DFT results

r2SCAN meta-GGA run on La₄Pd₂O (space group I4/mmm, #139) finished: real part ε_1 of the complex permittivity for 633 nm light = 0.13, imaginary relative permittivity (2nk) at 633 nm = 15